DFT results

formula  space group  case  method  remark  ΔE$_{seg}$ (site adjacent to the fault plane, nearest position, negative = segregation favored) [eV]  minimum segregation energy among sites near the fault, negative if attractive [eV]
Ru (ruthenium metal)  P6$_3$/mmc  Re substituting for Ru at the unstable stacking fault for 1/3[1$\bar{1}$00] slip on (0001)  RPBE on r²SCAN geometries  not checked against measurements; the reference site may not be converged  0.056  -0.045